First-principles data

According to r2SCAN, cubic Ta2WFe intermetallic in Fm-3m has an average 400–700 nm optical absorption per particle volume for a small spherical nanoparticle in water of 9.7 μm² per μm³.
According to PBEsol, rhombohedral Li2PtAl3O6 (lithium platinum aluminum oxide) in R-3m (wavelength: 633, thickness: 10) has an average 400–700 nm optical absorption per particle volume for a small spherical nanoparticle in water of 14.9 μm² per μm³, an average 700–1350 nm optical absorption per particle volume for a small spherical nanoparticle in water of 19.4 μm² per μm³ and an imaginary part of the interband dielectric function averaged over 800–2500 nm of 2.6.
At the PBEsol level, tetragonal CdIn intermetallic in I4_1md (wavelength: 633, thickness: 10) shows an average 400–700 nm optical absorption per particle volume for a small spherical nanoparticle in water of 5.1 μm² per μm³, an average 700–1350 nm optical absorption per particle volume for a small spherical nanoparticle in water of 1.4 μm² per μm³ and an imaginary part of the interband dielectric function averaged over 800–2500 nm of 67.5.
According to r2SCAN, orthorhombic Ca8Mg2NiPt intermetallic in Imm2 (wavelength: 633, thickness: 10) has an average 400–700 nm optical absorption per particle volume for a small spherical nanoparticle in water of 48.0 μm² per μm³, an average 700–1350 nm optical absorption per particle volume for a small spherical nanoparticle in water of 6.0 μm² per μm³ and an imaginary part of the interband dielectric function averaged over 800–2500 nm of 31.8.
According to r2SCAN, BSb3N in P321 (wavelength: 633, thickness: 10) has an average 400–700 nm optical absorption per particle volume for a small spherical nanoparticle in water of 15.9 μm² per μm³, an average 700–1350 nm optical absorption per particle volume for a small spherical nanoparticle in water of 2.3 μm² per μm³ and an imaginary part of the interband dielectric function averaged over 800–2500 nm of 77.1.
At the r2SCAN level, V3OsN in Pm-3m shows an average 400–700 nm optical absorption per particle volume for a small spherical nanoparticle in water of 10.3 μm² per μm³.
According to r2SCAN, tetragonal Ca13Zr2Ir2 intermetallic in I4/mmm (wavelength: 633, thickness: 10) has an average 400–700 nm optical absorption per particle volume for a small spherical nanoparticle in water of 48.7 μm² per μm³, an average 700–1350 nm optical absorption per particle volume for a small spherical nanoparticle in water of 8.0 μm² per μm³ and an imaginary part of the interband dielectric function averaged over 800–2500 nm of 31.0.
At the r2SCAN level, cubic Sr3Ca2Ge (strontium calcium germanide) in P4_132 (wavelength: 633, thickness: 10) shows an average 400–700 nm optical absorption per particle volume for a small spherical nanoparticle in water of 53.8 μm² per μm³, an average 700–1350 nm optical absorption per particle volume for a small spherical nanoparticle in water of 8.1 μm² per μm³ and an imaginary part of the interband dielectric function averaged over 800–2500 nm of 30.1.
According to r2SCAN, rhombohedral ordered ScTe0.5S0.5 in R3m has an average 400–700 nm optical absorption per particle volume for a small spherical nanoparticle in water of 19.8 μm² per μm³.
According to r2SCAN+rVV10, cubic antiperovskite Ba3SnO has an average 400–700 nm optical absorption per particle volume for a small spherical nanoparticle in water of 18.9 μm² per μm³.
At the PBEsol level, tetragonal Na2Au2Zn intermetallic in I4/mmm (wavelength: 633, thickness: 10) shows an average 400–700 nm optical absorption per particle volume for a small spherical nanoparticle in water of 12.1 μm² per μm³, an average 700–1350 nm optical absorption per particle volume for a small spherical nanoparticle in water of 30.2 μm² per μm³ and an imaginary part of the interband dielectric function averaged over 800–2500 nm of 0.1.
At the r2SCAN level, tetragonal Ag6GeO4(SO4) in I4_1/amd shows an average 400–700 nm optical absorption per particle volume for a small spherical nanoparticle in water of 6.7 μm² per μm³.
At the r2SCAN level, tetragonal Sr3Fe2Nb4O11 (strontium iron niobium oxide) in P4/mmm (wavelength: 633, thickness: 10) shows an average 400–700 nm optical absorption per particle volume for a small spherical nanoparticle in water of 18.1 μm² per μm³, an average 700–1350 nm optical absorption per particle volume for a small spherical nanoparticle in water of 16.9 μm² per μm³ and an imaginary part of the interband dielectric function averaged over 800–2500 nm of 7.4.
At the r2SCAN level, triclinic MgSc4Ti11N17 (magnesium scandium titanium nitride) in P1 (wavelength: 633, thickness: 10) shows an average 400–700 nm optical absorption per particle volume for a small spherical nanoparticle in water of 14.6 μm² per μm³, an average 700–1350 nm optical absorption per particle volume for a small spherical nanoparticle in water of 17.2 μm² per μm³ and an imaginary part of the interband dielectric function averaged over 800–2500 nm of 24.2.
According to r2SCAN+rVV10, PbBi8Se in Imm2 has an average 400–700 nm optical absorption per particle volume for a small spherical nanoparticle in water of 8.5 μm² per μm³.
According to r2SCAN, orthorhombic Ca7ZrIrZn intermetallic in Cmcm (wavelength: 633, thickness: 10) has an average 400–700 nm optical absorption per particle volume for a small spherical nanoparticle in water of 49.2 μm² per μm³, an average 700–1350 nm optical absorption per particle volume for a small spherical nanoparticle in water of 7.8 μm² per μm³ and an imaginary part of the interband dielectric function averaged over 800–2500 nm of 31.4.